Calculated properties

optB88-vdW on rev-vdW-DF2 geometries run on clean (10-10) facet of AlN, ordered monolayer of the thiol C11H24S (R-SH → RS* + H*, R = undecyl, H* on a surface anion) (remark: this kind of calculation missed its lab check) finished: packing density with the lowest energy per molecule (out of 2.59, 3.24 and 4.32) = 3.24 molecules/nm²
HSE06 on r²SCAN geometries run on amorphous In-Zn-O with In:Zn = 2:1, In atom (bonded to 5 O; 3.41 Å from the defect) at an O vacancy with one H 2.7 Å away (charge -1; as H on metal; the missing O was bonded to 3 In and 1 Zn; the metals nearest to the vacant site are In at 1.5 Å, In at 2.1 Å, Zn at 2.2 Å, In at 2.4 Å and In at 3.7 Å) (remark: such values missed their lab check, which had only other elements; a learned potential made the glass; it may ionize in a larger cell; metals trap two of the electrons, and in HSE06 such forms are almost never as stable as charge +1) finished: quadrupole coupling C_Q of ¹¹⁵In = -129 MHz
PBEsol on HSE06 geometries run on ordered Hf0.5Zr0.5O2 (space group Pc), C_O-Y_Hf complex, polar orthorhombic phase, Hf and Zr in alternate (001) planes, charge 0, spin 1/2, on the O site with 2 Hf and 2 Zr at a mean 2.19 Å, about C1 symmetry, nucleus: O with 2 Zr at 2.03 to 2.17 Å and 1 Hf at 2.11 Å, 2.69 Å from the atom with the most spin (remark: this charge is never the stable one) finished: isotropic ¹⁷O hyperfine coupling a = -8.97 MHz, axial ¹⁷O hyperfine coupling b (A∥ = a + 2b) = -5.41 MHz, quadrupole coupling eQVzz/h of ¹⁷O = 1.04 MHz, net spin on the atom (in its Voronoi cell) = 0.040 electrons
ωB97M-V/SMD//B3LYP-D4 run on second intermediate in the aqueous cleavage of the In-O bond of In(OH)2(H2O)-OSi(OH)3 (a cluster model of a silicate of In) by HF2⁻, 3 further explicit waters, etchant at 1 mol/L, a path on which the metal first binds the new group; at this point: with the bond whole and a new group other than water on the metal finished: In-O Wiberg bond order (bond to the leaving group) = 0.37, intrinsic atomic orbital charge on the central In = 1.59 e, intrinsic atomic orbital charge on the leaving O = -1.04 e
optB86b-vdW on r²SCAN geometries run on MoC (space group P-6m2), Ge migration by the vacancy mechanism, on Mo's site, paired with a vacancy of Mo, rich limits set by the pure elements or spontaneous vacancies, ignoring other compounds (remark: the same calculation in r2SCAN missed its lab check; diffusion in real samples may be far faster) finished: activation energy of diffusion with equilibrium vacancies (Mo-rich) = 8.35 eV, activation energy of diffusion with equilibrium vacancies (C-rich) = 7.90 eV
rev-vdW-DF2 run on α-cristobalite SiO2(101) surface with 4.9 single silanol groups per nm², band of the O-C stretch of CH3 bonded to O (the 3rd highest in wavenumber of 3 such; one mode per cell) at the reacting site before the step O-Hf(OMe)3* + H2S → O-Hf(OMe)2(SH)* + MeOH (earlier: Hf(OMe)4 monomer binds at O-H and loses OMe as MeOH), slab model with a cell area of 1.6 nm² (remark: such values missed their lab check in r2SCAN+rVV10) finished: harmonic wavenumber = 1035 cm-1
ωB97X-D3(BJ) run on gas-phase addition of GeH4 to WO2Cl2 to form W(GeH3O)(OH)Cl2 finished: activation entropy at 298 K and 1 bar (from separated reactants, singlet path) = -145.1 J/(mol K), zero-point contribution to the activation enthalpy (from separated reactants, singlet path) = 2.3 kJ/mol
r²SCAN+rVV10 run on amorphous InGaZnO4 with 6.9 OH/nm², band of the O-H stretch of OH bonded to Ga (one mode per cell) at the reacting site after the step O-MoO2Cl* + H2O → O-MoO2(OH)* + HCl (earlier: MoO2Cl2 binds at O-H and loses Cl as HCl), slab model with a cell area of 1.2 nm² (remark: not checked against measurements; one small patch, and a learned potential made the glass; the product may have lower forms) finished: infrared intensity (per cell, field normal to the surface) = 14 km/mol